## initially bare Si(111), with adatoms and rest atoms (2×2), after adsorbing 5.2 H per nm², 1.53 nm² cell
r²SCAN+rVV10 results
remark: a rebuilt layer, which a real surface needn't reach; from a provisional projection
avg. ICOHP (Si–Si back bonds, intact), before modification, surface Si binding 1 added H: -5.12 eV
mean ICOHP of the intact Si–Si back bonds after modification, for surface Si bonded to 1 added H: -5.43 eV

## HCl/SiO$_{2}$(0001) (α-quartz, 0.7 molecules nm⁻² adsorbed on the clean siloxane-bridged surface), cell area 1.44 nm²
r²SCAN+rVV10 results
remark: a rebuilt layer, which a real surface needn't reach; from a provisional projection
avg. ICOHP (O–Si back bonds, intact), before modification, surface O binding 1 added H: -8.95 eV
mean ICOHP of the intact O–Si back bonds after modification, for surface O bonded to 1 added H: -9.46 eV

## a-Si$_{3}$N$_{4}$ with mixed NH$_{2}$/NH termination (restructured, HCl uptake of 3.4 molecules nm⁻²), cell area 1.16 nm²
r²SCAN+rVV10 results
remark: a rebuilt layer, which a real surface needn't reach; from a provisional projection; one patch of a glass that a learned potential made
avg. ICOHP (N–Si back bonds, intact), before modification, surface N binding 1 added H: -7.82 eV
mean ICOHP of the intact N–Si back bonds after modification, for surface N bonded to 1 added H: -8.36 eV

## initially bare NiSi(010), in the setting Pnma, whose b is the shortest axis, after adsorbing 10.6 Cl per nm², 1.13 nm² cell
r²SCAN+rVV10 results
remark: a rebuilt layer, which a real surface needn't reach; from a provisional projection; the starting surface has a lower form
avg. ICOHP (Ni–Si back bonds, intact), before modification, surface Ni binding 1 added Cl: -2.14 eV
mean ICOHP of the intact Ni–Si back bonds after modification, for surface Ni bonded to 1 added Cl: -2.63 eV